Within r2SCAN, cleavage through a sheet of Pb on Ir sites in the (111) plane of Ir (Fm-3m) (3.91 Pb per nm² or 1 per 4 primitive cells of the plane, neutral cell, cut between atomic planes 2.22 Å apart) (remark: not checked against measurements) is found to have a W_sep(with Pb) − W_sep(pure) per Pb atom for rigid cleavage of -1.80 eV, an ideal cleavage strength (rigid separation) of 32.3 GPa and a relative change in cohesive strength (peak traction) vs. the pure crystal of -23.9 %.